We ran RPBE ΔSCF on r²SCAN+rVV10 geometries on a surface Cu atom (bonded to 8 Cu, and to N of the adsorbate; 0.1 Å above the adsorbate-free surface's top heavy atom; one of 4 alike) beside the adsorbed product of the step N2H4 → NH2* + NH2* (N2H4 dissociates at its N-N bond) on pristine copper (100) substrate (coverage 0.99 per nm²) (remark: the product may have lower forms) and found that its binding energy of the Cu 2p3/2 photoemission line (zero at the Fermi level, calibrated using one measured line) is 932.42 eV and its binding energy offset of the copper 2p3/2 photoemission peak from the substrate's own peak is -0.39 eV.